Computed values

TiSi2 (titanium silicide) in Fddd, P at an interstitial site, another low-energy configuration, substitutional P on the Si sublattice with the ejected Si left off-lattice, P with 5 Ti and 6 Si neighbors and 0.00 Å from the closest Si site of the perfect crystal
functional: r2SCAN
net Bader charge of phosphorus: -1.12 e
V_Bader(P): 18.2 Å^3

zinc-blende GaP in F-43m, Zn on Ga's site next to a vacancy of P, charge +2
functional: r2SCAN
P Bader charge (mean of 3 atoms, 2.8 Å from defect centre): -0.81 e
Ga Bader charge (mean of 3 atoms, 3.6 Å from defect centre): 0.74 e
Ga Bader charge (mean of 3 atoms, 4.0 Å from defect centre): 0.81 e
P Bader charge (mean of 2 atoms, 4.1 Å from defect centre): -0.78 e
Ga Bader charge (mean of 3 atoms, 4.7 Å from defect centre): 0.80 e
P Bader charge (mean of 3 atoms, 5.1 Å from defect centre): -0.79 e

RhSi (rhodium silicide) in Pnma, P at an interstitial site, minimum-energy configuration, P_Si plus kicked-out Si, P coordination 6 Rh + 2 Si, off-lattice host Si
functional: r2SCAN
net Bader charge of phosphorus: -0.10 e
V_Bader(P): 13.5 Å^3

4H-SiC, P-on-Si substitution adjacent to a S-on-C substitution, 4H polytype, charge +1, on the Si site with 4 C at 1.88 to 1.89 Å and the C site with 4 Si at 1.88 to 1.90 Å, atom: P with 3 C at 1.81 Å and 3 Si at 2.47 to 2.48 Å, part of the defect
functional: r2SCAN
net Bader charge on P in the ground state: 1.35 e

Pt in Fm-3m, P at an interstitial site, lowest-energy site, P coordinated by 6 Pt
functional: r2SCAN
remark: run without spin, though r2SCAN would give the crystal moments
net Bader charge of phosphorus: 1.03 e
V_Bader(P): 7.8 Å^3

zinc blende CdTe in F-43m, Cl-on-Te substitution adjacent to a P-on-Te substitution, charge 0, atom: P with 4 Cd at 2.47 to 2.53 Å, part of the defect
functional: r2SCAN
net Bader charge on P in the ground state: -0.77 e

MoN in Pnma, interstitial P, most stable site, P takes a site of N and pushes that atom out, P next to 6 Mo and 7 N, host N displaced off the lattice sites
functional: r2SCAN
net Bader charge of phosphorus: -0.90 e
V_Bader(P): 13.5 Å^3

zinc-blende InP in F-43m, Sn on In's site next to a vacancy of In, charge -2, atom: P with 1 Sn at 2.49 Å and 2 In at 2.56 Å, 2.3 Å from the defect
functional: r2SCAN
net Bader charge on P in the ground state: -0.64 e
Δq_Bader(P) relative to the pristine bulk: 0.18 e